We ran PBE on Ta4AlSiC2 (Pm) (pressure: 20 GPa) and found that its electronic DOS in a window of about ±0.2 eV centered on the Fermi energy is 0.340 states/eV per atom.
When SiPb (I-4m2) is calculated with PBEsol, the electronic DOS in a window of about ±0.2 eV centered on the Fermi energy is 0.464 states/eV per atom and the mean Fermi speed is 11.96 10⁵ m/s.
We ran PBEsol on WFeZn2 (P4/mmm) (at the lattice parameters of CrFeZn2) and found that its electronic DOS in a window of about ±0.2 eV centered on the Fermi energy is 0.803 states/eV per atom, its mean Fermi speed is 3.459 10⁵ m/s, its degree of spin polarisation around E_F is -29.85 % and its maximum spin magnetic moment on a single atom is 2.018 Bohr magnetons.
When Nb2VN3 (Immm) (pressure: 3 GPa) is calculated with r²SCAN, the electronic DOS in a window of about ±0.2 eV centered on the Fermi energy is 0.388 states/eV per atom, the degree of spin polarisation around E_F is 22.04 % and the maximum spin magnetic moment on a single atom is 1.854 Bohr magnetons.
We ran LDA on D023 ZrAl3 (I4/mmm) and found that its electronic DOS in a window of about ±0.2 eV centered on the Fermi energy is 0.271 states/eV per atom.
When Zn3Sb2 (Pn-3m) is calculated with LDA (remark: doubtful), the electronic DOS in a window of about ±0.2 eV centered on the Fermi energy is 0.214 states/eV per atom.
We ran PBEsol on Ag2SnSi (Pmn21) and found that its electronic DOS in a window of about ±0.2 eV centered on the Fermi energy is 0.369 states/eV per atom.
We ran TPSS on breithauptite (NiSb) and found that its electronic DOS in a window of about ±0.2 eV centered on the Fermi energy is 0.547 states/eV per atom and its mean Fermi speed is 6.448 10⁵ m/s.
We ran r2SCAN+D3(BJ) on 1T-TiTe2 (-1.6% (0001) biaxial strain) and found that its electronic DOS in a window of about ±0.2 eV centered on the Fermi energy is 0.424 states/eV per atom, its mean Fermi speed is 4.286 10⁵ m/s, its E_strain is 4.139 meV per atom and its avg. in-plane stress (+ = tension) is -1.506 GPa.
We ran PBEsol on MoNiSi (F-43m) (at the lattice parameters of MoIrSi) and found that its electronic DOS in a window of about ±0.2 eV centered on the Fermi energy is 0.838 states/eV per atom, its mean Fermi speed is 1.622 10⁵ m/s, its degree of spin polarisation around E_F is 41.95 % and its maximum spin magnetic moment on a single atom is 1.220 Bohr magnetons.
When TiSi (Cmmm) (+1.6% uniaxial strain along [001], other dimensions held) is calculated with TPSS, the electronic DOS in a window of about ±0.2 eV centered on the Fermi energy is 0.557 states/eV per atom.
We ran PBEsol on ZrNb2N3 (Immm) (+2.4% (100) biaxial strain) and found that its electronic DOS in a window of about ±0.2 eV centered on the Fermi energy is 0.390 states/eV per atom.
When Co5PdNi4 (P3m1) (-1.5% (0001) biaxial strain) is calculated with PBEsol, the electronic DOS in a window of about ±0.2 eV centered on the Fermi energy is 1.018 states/eV per atom, the degree of spin polarisation around E_F is -68.11 %, the maximum spin magnetic moment on a single atom is 1.725 Bohr magnetons, the E_strain is 7.613 meV per atom and the avg. in-plane stress (+ = tension) is -7.343 GPa.
We ran PBEsol on a sheet of IrO2 and found that its electronic DOS in a window of about ±0.2 eV centered on the Fermi energy is 0.822 states/eV per atom.
We ran r²SCAN on Ru2N (R-3m) (+1.8% shear, axes [0001] and [1-100]) and found that its electronic DOS in a window of about ±0.2 eV centered on the Fermi energy is 1.048 states/eV per atom, its mean Fermi speed is 4.353 10⁵ m/s, its E_strain is 0.526 meV per atom and its shear stress component is 0.848 GPa.
We ran PBEsol on NbZrTaO6 (P3m1) and found that its electronic DOS in a window of about ±0.2 eV centered on the Fermi energy is 0.747 states/eV per atom.